[harmonic transition-state theory on r²SCAN+rVV10//rev-vdW-DF2] the reaction CH2OH* → CH2* + OH* on Ru/Si-terminated CsCl-type RuSi(110) (remark: the same calculation in rev-vdW-DF2 missed its lab check on barriers): log₁₀ of the forward rate constant kf (s⁻¹) at 200 °C = 8.6, log₁₀ of the forward rate constant kf (s⁻¹) at 300 °C = 9.4, log₁₀ of the forward rate constant kf (s⁻¹) at 400 °C = 9.9, log10 of the backward rate constant in site⁻¹ s⁻¹ at 300 °C and unit coverages = 3.5
[DD-r²SCAN] quartz (SiO2) (P3_221), point defect C_O, net spin 2 μB at charge 0 and 1 μB at charge -1 (remark: such values missed their lab check): photoluminescence linewidth at 0 K for recombination of a conduction-band electron with the defect in charge state 0 = 0.69 eV, full width at half maximum of the emission band at 0 K for hole capture at charge -1 = 0.69 eV
[DFT-HSE06] Si2N2O (Cmc2_1), point defect Zn_Si, charge -1, spin 1/2, about C1 symmetry, nucleus: O with 2 Si at 1.62 to 1.63 Å, 2.66 Å from the atom with the most spin: isotropic part of the ¹⁷O hyperfine tensor = -10.1 MHz, uniaxial hyperfine constant b of the oxygen-17 nucleus (A∥ = a + 2b) = -3.39 MHz, oxygen-17 quadrupole coupling constant (QCC) = -5.23 MHz, nuclear quadrupole coupling asymmetry η = 0.17, local spin population from Voronoi analysis = 0.018 electrons, spin-up minus spin-down s occupation in the atom's PAW sphere = 0.001 electrons
[r²SCAN+rVV10//rev-vdW-DF2] adsorbed SiCl3CH2CHCH2 on the Si-terminated (011) facet of IrSi (axes chosen so that b < a < c) (remark: the same calculation in rev-vdW-DF2 missed its lab check on binding energies): harmonic free energy of adsorption at 10 Pa and 200 °C = -0.09 eV, harmonic free energy of adsorption at 10 Pa and 300 °C = 0.22 eV, harmonic free energy of adsorption at 10 Pa and 400 °C = 0.52 eV
[r²SCAN ΔSCF] Si, O_i–S_Si, charge +2, atom: S with 4 Si at 2.33 to 2.47 Å and 1 O at 2.84 Å, part of the defect (remark: such values missed their lab check, which had only other elements; one k-point can split like atoms by about 0.3 eV): initial-state component of the S 2p XPS chemical shift, referenced to sulfur substituting for silicon in the 0 charge state = 1.17 eV
[a collision-limit estimate on ωB97M(2)//PBE0-D3(BJ) with Lindemann falloff] gas-phase reaction Al(C2H5)Cl2 → AlCl2 + C2H5 (remark: not checked against measurements): decadic logarithm of the maximum rate coefficient in s⁻¹ at 300 °C in 100 Pa of N2 = -10.9
[DFT-r2SCAN] amorphous Ga-Zn mixed oxide with a molar Ga-to-Zn ratio of 5:1, O atom (bonded to 2 Ga and 2 Zn; 3.36 Å from the defect) at interstitial H (charge -1; as a hydroxyl; nearest metals Ga at 2.3 Å, Zn at 2.8 Å, Ga at 3.0 Å, Ga at 3.1 Å and Ga at 3.1 Å) (remark: such values missed their lab check; a learned potential made the glass; metals trap two of the electrons, and in HSE06 such forms are almost never as stable as charge +1): C_Q(¹⁷O) = 2.41 MHz, asymmetry parameter of the nuclear quadrupole interaction = 0.54
[transition-state theory on r²SCAN+rVV10] fluorinated monoclinic HfO2(-111), with 18.3 F per nm², ligand transfer F* + BCl3 → Cl* + BFCl2, which hands Cl to a top Hf atom (originally bonded to 5 F and 3 O; already with 1 Cl in place of as many F), 1.31 nm² cell (remark: this method missed its lab check on barriers; a lower path may exist; a surface atom is also pulled from its site; the starting surface has a lower form; the surface is metastable, as it has a lower form): log10 of the rate in s⁻¹ at which a free site reacts over the barrier with the gas at 1 Torr, 150 °C = -6.7, log10 of the rate in s⁻¹ at which a free site reacts over the barrier with the gas at 1 Torr, 250 °C = -5.2, log10 of the rate in s⁻¹ at which a free site reacts over the barrier with the gas at 1 Torr, 350 °C = -4.2, log10(k/s⁻¹) from the adsorbed state at 150 °C = -0.4, log10(k/s⁻¹) from the adsorbed state at 250 °C = 1.9, log10(k/s⁻¹) from the adsorbed state at 350 °C = 3.4